hydroxylated (-111) face of monoclinic-phase ZrO$_{2}$ bearing 4.5 bridging OH groups per square nanometer, Cl atom (in Cl3Ti; bonded to Ti, and to Zr of the surface; Cl-Ti 2.36 Å, Cl-surface Zr 2.72 Å) of the adsorbed product of the step O-H* + TiCl4 → O-TiCl3* + HCl, adsorption density 0.75 nm⁻² by r2SCAN+rVV10 (remark: the product may have lower forms) → height above the topmost non-hydrogen atom of the adsorbate-free surface 0.9 Å
HfO$_{2}$(001) (monoclinic, fluorinated, bridging F: 7.6 nm⁻²), Cl atom (bonded to Ti; Cl-Ti 2.19 Å) of intact adsorbed TiCl4, adsorption density 0.95 nm⁻² by r2SCAN+rVV10 (remark: one of several forms of this termination; the surface is metastable, as it has a lower form) → height above the topmost non-hydrogen atom of the adsorbate-free surface 3.0 Å